With HSE, we obtain for Al2Ge2Se3S (space group Fmm2) a volume of 23 Å³/atom.